MnTiO4 [Cmmm], +1.6% biaxial strain in the (100) plane / DFT-LDA / a: 6.242 Å / unit-cell parameter b: 6.434 Å / c-axis length: 2.910 Å / crystal density: 4.740 g cm⁻³ / mean nearest-neighbor separation: 1.886 Å / minimum first-shell coordination distance d$_{min}$ of O: 1.871 Å
WMoO$_5$ [Amm2] / r²SCAN / a: 3.790 Å / unit-cell parameter b: 3.737 Å / c-axis length: 13.03 Å / crystal density: 6.475 g cm⁻³ / mean nearest-neighbor separation: 1.897 Å / minimum first-shell coordination distance d$_{min}$ of O: 1.833 Å
trigonal Te [P3121], -1% biaxial strain in the (0001) plane / PBE+D3(BJ) / a: 4.259 Å / c-axis length: 5.997 Å / crystal density: 6.748 g cm⁻³ / ε$_⊥$ (normal to the (0001) plane): 0.777 % [experiment: unstrained Te (hexagonal, P3121): a = 4.457, c = 5.927 Å; unstrained Te (hexagonal-rhombohedral, P3121): density 6.25 g/cm³]
hcp Cu [P6$_3$/mmc], +2% (0001) biaxial strain / GGA-PBEsol / a: 2.564 Å / c-axis length: 4.088 Å / crystal density: 9.067 g cm⁻³ / mean nearest-neighbor separation: 2.524 Å / minimum first-shell coordination distance d$_{min}$ of Cu: 2.524 Å / longest center-to-vertex distance in the Cu coordination polyhedron: 2.564 Å [experiment: unstrained Cu (phase not stated): density 8.96 g/cm³ (cubic)]